DFT results

Calculations on a (1 0 0) slab of Ti4Ta4W3 (C2/m, monoclinic) (14.4 Å thick) with EAM (force field) yield a specific surface energy of 1.50 J/m^2.
With r²SCAN, we obtain for a (0 1 0) slab of Ca2Cu2Ga (C2/c, monoclinic) (11.1 Å thick) a specific surface energy of 0.91 J/m^2.